Calculated properties

adsorbate-free Ru(0001), surface Ru atom (bonded to H and 9 Ru, and to C of the adsorbate; level with the adsorbate-free surface's top heavy atom; one of 3 alike) beside intact adsorbed (benzene)(1,3-cyclohexadiene)ruthenium, coverage 0.99 per nm²
functional: r²SCAN ΔSCF on r²SCAN+rVV10 geometries
remark: its lab check passed, but had no case like this; partly dissociated, with a bond stretched by over 18%; at best metastable, as a reacted form is lower
Fermi-referenced Ru 3d5/2 XPS binding energy calibrated to a single measured peak: 279.72 eV
XPS chemical shift of Ru 3d5/2 from the substrate component: -0.27 eV
Ru 3d5/2 initial-state shift vs. the substrate line: -0.23 eV
final-state (screening) contribution to the Ru 3d5/2 binding energy shift from the substrate line: -0.04 eV